B3LYP-D3(BJ) energies with OrbMol vibrations in transition-state theory and a hole-coating simulation predicts that dichloro(methoxy)borane at 150 °C has a log10 of the fractional coverage θ on the less reactive surface of -4.62.
B3LYP-D3(BJ) energies with OrbMol vibrations in transition-state theory and a hole-coating simulation gives Si(C(C(F)(F)F)(C(F)(F)F)C(F)(F)F)Cl3, 300 °C a log10 of the fractional coverage θ on the less reactive surface of -4.28.
B3LYP-D3(BJ) energies with OrbMol vibrations in transition-state theory and a hole-coating simulation predicts that SiMe3(NH2), 200 °C has a log10 of the fractional coverage θ on the less reactive surface of -8.69.
B3LYP-D3(BJ) energies with OrbMol vibrations in transition-state theory and a hole-coating simulation predicts that Ti[N(CH3)2]4 (T = 150 °C) has a log10 of the fractional coverage θ on the less reactive surface of -4.04.